Formula	Symmetry	Case	Functional	Energy gap at the PBEsol+U+V level [eV]
Ga₂VO₄	Imma, #74	element: V	PBEsol+U+V (U and V by linear response)	1.05